Computed values

low-density amorphous InGaZnO4 (5.24 g/cm³), O atom (neighbours Ga at 1.83 Å (which has 4 O), Ga at 1.88 Å (3 O), In at 2.09 Å (5 O); 3.16 Å from the defect) at an O vacancy (charge +1; the missing O was bonded to 2 Ga and 2 Zn; nearest metals Ga at 1.7 Å, Zn at 2.1 Å, Zn at 2.3 Å, Ga at 2.6 Å and Zn at 3.5 Å) / LAK on r²SCAN geometries (remark: not checked against measurements; a learned potential made the glass; the structure isn't a minimum in HSE06; this form is never the stable one in HSE06) / isotropic ¹⁷O hyperfine coupling: -38.9 MHz / principal ¹⁷O hyperfine value (smallest in size): -30.7 MHz / principal ¹⁷O hyperfine value (middle in size): -30.7 MHz / principal ¹⁷O hyperfine value (largest in size): -55.3 MHz